Computed values

With RPBE//rev-vdW-DF2, we obtain for the reaction between adsorbed cyclo[C(C(CH)(CH3))CHCHC(CH2)CHCH] and adsorbed O that yields adsorbed cyclo[C(C(C)(CH3))CHCHC(CH2)CHCH] and OH on Ru(10-11) (remark: not checked against measurements) a reaction energy for separately adsorbed reactants and products of 0.35 eV. Calculations on the etch step (*Si)2SiF2 + H2O(g) → (*Si)SiF2(OH) + *SiH (H2O breaking the Si-Si back bond; once the site has reacted with 1 F2) on Si(111) with a monolayer of F (one on each outermost Si atom) (1.15 nm² cell) with HSE06-D3(BJ)//r²SCAN+rVV10 (remark: not checked against measurements; an adsorbed atom starts beneath the surface; other bonds change too) yield a ΔE (separated reactants → product) of -0.74 eV. With optB88-vdW//rev-vdW-DF2, we obtain for *SiClN(CH3)2 decomposition to *N(CH3)2 + *SiCl over the Si-terminated (021) facet of ZrSi2 (lattice constants c < a < b) (remark: not checked against measurements) a reaction energy for separately adsorbed reactants and products of -0.72 eV. With r²SCAN+rVV10//rev-vdW-DF2, we obtain for CH3NH2* → CH2NH2* + H* on the Mo/N-terminated β-Mo2N(001) surface (remark: not checked against measurements; the program warned about an electronic state) a reaction energy for separately adsorbed reactants and products of -0.10 eV. With rev-vdW-DF2, we obtain for the elementary step AlF2* + * → AlF* + F* on Mo(321) (remark: this method puts whole depositions too far uphill) a reaction energy for separately adsorbed reactants and products of -0.30 eV. With r²SCAN+rVV10//rev-vdW-DF2, we obtain for the reaction Al(C2H5)3Cl* → Al(C2H5)2Cl* + C2H5* on Al/Co-terminated CoAl(110) (remark: this method puts whole depositions too far uphill; the slab's lower magnetic state isn't used) a reaction energy for separately adsorbed reactants and products of -0.58 eV. Calculations on the elementary step WOF* + * → WF* + O* on W(110) with rev-vdW-DF2 (remark: this method puts whole depositions too far uphill) yield a reaction energy for separately adsorbed reactants and products of -0.12 eV. With r²SCAN on r²SCAN+rVV10 geometries, we obtain for the reaction Si-CH3 + HCl → Si-Cl + CH4 of one molecule with one Si-CH3 bond in methylated silica glass (SiCOH) with equal numbers of methyl groups and Si atoms (simulation cell Si22C22O33H66) (mean over 3 typical bonds) (remark: the same calculation in r2SCAN+rVV10 missed its lab check on reaction energies; the glass is a bond-switching model) an energy of reaction (referenced to the free gas and pristine glass, with the byproduct desorbed to the gas phase, negative when favorable) of -1.12 eV.